Calculated properties

Calculations on Mo(C6H6)2 adsorbed on a full inhibitor layer of (dimethylamino)trimethylsilane (bound by SiMe3(NMe2) + H* → SiC3H9* + C2H7N; 2.7 per nm²), less one molecule per cell, on amorphous Al2O3 with 7.2 OH/nm² (1.11 nm² cell) with rev-vdW-DF2//r2SCAN+rVV10 (remark: not checked against measurements; a structure isn't fully relaxed; one patch of a glass that a learned potential made; the slab has a lower form) yield an energy change on adsorption of the intact molecule (negative if bound) of -0.83 eV.
With rev-vdW-DF2//r2SCAN+rVV10, we obtain for RuO4 adsorbed on a full inhibitor layer of pivalic acid (bound by tBuCOOH → C5H9O2* + ½ H2; 3.9 per nm²), less one molecule per cell, on clean (100) surface of TiN (1.78 nm² cell) (remark: not checked against measurements; its electronic state is in doubt) an energy change on adsorption of the intact molecule (negative if bound) of -3.55 eV.
Calculations on H2 adsorbed on a full inhibitor layer of (dimethylamino)trimethylsilane (bound by SiMe3(NMe2) + H* → SiC3H9* + C2H7N; 3.0 per nm²) on hydroxylated monoclinic ZrO2 (-111) surface with a bridging OH density of 4.5 nm⁻² (1.33 nm² cell) with r2SCAN+rVV10 (remark: this method missed its lab check on layers' densities and losses) yield an energy change on adsorption of the intact molecule (negative if bound) of -0.03 eV.
With HSE06-D3(BJ)//r2SCAN+rVV10, we obtain for HfCl4 adsorbed on a full inhibitor layer of 3-hexyne (bound by hexyne + H* → C6H11*; 2.5 per nm²) on amorphous HfO2 with 6.7 OH/nm² (1.19 nm² cell) (remark: not checked against measurements; one patch of a glass that a learned potential made) an energy change on adsorption of the intact molecule (negative if bound) of -1.60 eV.
With rev-vdW-DF2//r2SCAN+rVV10, we obtain for (dimethylamino)trimethylsilane adsorbed on clean W(110) (1.13 nm² cell) (remark: this method missed its lab check on desorption) an energy change on adsorption of the intact molecule (negative if bound) of -1.11 eV.
With r2SCAN+rVV10, we obtain for (1-ethyl-1,4-cyclohexadiene)(ethylbenzene)ruthenium adsorbed on a full inhibitor layer of 3-hexyne (bound by hexyne → C6H9* + ½ H2; 3.2 per nm²) on bare Ru(0001) (1.57 nm² cell) (remark: not checked against measurements) an energy change on adsorption of the intact molecule (negative if bound) of -0.80 eV.
With rev-vdW-DF2//r2SCAN+rVV10, we obtain for H2 adsorbed on a full inhibitor layer of butylphosphonic acid (bound by BuPO3H2 + OH* → PC4H10O3* + H2O; 4.7 per nm²) on amorphous Ta2O5 with 4.7 OH/nm² (1.27 nm² cell) (remark: r2SCAN+rVV10 missed its lab check on layers' densities and losses; one patch of a glass that a learned potential made; the reference surface relaxed to a lower form; the slab has a lower form) an energy change on adsorption of the intact molecule (negative if bound) of -0.15 eV.
With optB88-vdW//r2SCAN+rVV10, we obtain for CF3C2H4SH adsorbed on amorphous Si3N4 with 4.3×10¹⁴ cm⁻² NH2 and 4.3×10¹⁴ cm⁻² NH (1.16 nm² cell) (remark: not checked against measurements; one patch of a glass that a learned potential made; the slab has a lower form) an energy change on adsorption of the intact molecule (negative if bound) of -0.88 eV.